Formula, Space group, Case, Method, Lowering of the kink energy by relaxation [meV], "Number of missing neighbours per kink (within 3.41 Å, beyond the straight step's)"
Al, "Fm3̄m, #225", "kink in the A-type step on the (111) surface, modeled as a stepped and kinked (9 7 13) surface, not reconstructed, inter-kink distance = 7.1 Å, terrace width = 9.5 Å", PBEsol, 41, 1